Si on Ga's site next to a vacancy of Ga in wurtzite GaN [P63mc] (charge 0, spin 1, about C1 symmetry, nucleus: Ga with 4 N at 1.93 to 1.95 Å, 3.89 Å from the atom with the most spin) was studied in r2SCAN on HSE06 geometries (remark: the ground state is unsure), where its e²qQ/h for ⁶⁹Ga equals 8.89 MHz and its Voronoi atomic spin population ρ equals -0.003 electrons.